First-principles data

r2SCAN+rVV10 predicts that a neutral native selenium interstitial (Se$_{i}$) in Sr$_{3}$SeTe$_{2}$ (P$\bar{3}$m1) (24-atom supercell, referenced to the pure elements) has an E$_{f}$ of 1.29 eV.
r2SCAN meta-GGA gives a neutral native phosphorus interstitial (P$_{i}$) in In$_{7}$N$_{2}$PAs$_{4}$ (Imm2) (28-atom supercell, referenced to the pure elements) an E$_{f}$ of 0.52 eV.
r2SCAN meta-GGA gives a neutral vacant zirconium site (Va$_{Zr}$) (site 3 of 3) in HfZr$_{5}$C$_{5}$ (P$\bar{1}$) (33-atom supercell, referenced to the pure elements) an E$_{f}$ of 6.50 eV.
r2SCAN-L gives a neutral aluminum antisite on the tantalum site (Al$_{Ta}$) in HfTaAl$_{4}$ (F$\bar{4}$3m) (24-atom supercell, referenced to the pure elements) an E$_{f}$ of 1.46 eV.
DFT (PBEsol) gives a neutral vacant lead site (Va$_{Pb}$) in LiZrRhPb (F$\bar{4}$3m) (32-atom supercell, referenced to the pure elements) an E$_{f}$ of 4.13 eV.
r2SCAN+SOC predicts that a neutral zirconium antisite on the aluminum site (Zr$_{Al}$) in Zr$_{3}$IrRhNiAl$_{3}$ (P3) (27-atom supercell, referenced to the pure elements) (remark: doubtful: it includes the strain energy of another functional's geometry) has an E$_{f}$ of 1.51 eV.
rev-vdW-DF2 predicts that a neutral La-on-Rh antisite in La2RhSi3 (P6/mmm) (24-atom cell, from the pure elements) (remark: doubtful: it includes the strain energy of another functional's geometry) has an E$_{f}$ of 3.64 eV.
HSE06 hybrid DFT gives a neutral Sn vacancy (site 3 of 3) in Sn3Si4 (C2/m) (42-atom cell, Sn-rich) (remark: doubtful: it includes the strain energy of another functional's geometry) an E$_{f}$ of 4.06 eV.